Computed values

Calculations on triclinic RbCdSbBr₃Cl₃ in P1 (-0.8% uniaxial strain along [100]) with PET-OMat-S+D3(BJ) (machine-learned potential) yield an energy relative to the unstrained cell of 0.101 meV/atom and a uniaxial stress, positive in tension of -0.122 GPa.